amorphous GeS2, reaction S-S + HCl → S-Cl + H-S of one molecule with one S-S bond, at one 2.06 Å bond picked for a low transition state, with the attacked S bonded to 1 S and 1 Ge, and the leaving S to 2 S at an angle of 107° to the bond, with the molecule beside it, before it reacts by r2SCAN+rVV10 (remark: a learned potential made the glass) -> S···S separation between the attacked centre and the departing atom 2.06 Å, distance from the molecule-derived Cl to the attacked S site 3.71 Å, internuclear distance r from the transferred H to the Cl of the attacking molecule 1.28 Å, S···H distance (leaving atom to transferred atom) 3.61 Å